Computed values

Crystal; System; Functional; Remark; Nuclear quadrupole coupling constant C_Q of ¹⁷O [MHz]
amorphous InGaZnO4; "O atom (bonded to 1 In, 1 Ga and 2 Zn; 3.24 Å from the defect) at an O vacancy (charge 0; the missing O was bonded to 1 In, 1 Ga and 2 Zn; nearest metals Ga at 1.7 Å, Zn at 1.8 Å, Zn at 2.3 Å, In at 2.4 Å and Zn at 3.2 Å)"; HSE06 on r2SCAN geometries; "such values missed their lab check; a learned potential made the glass; the sign means little, as η is near 1"; -1.26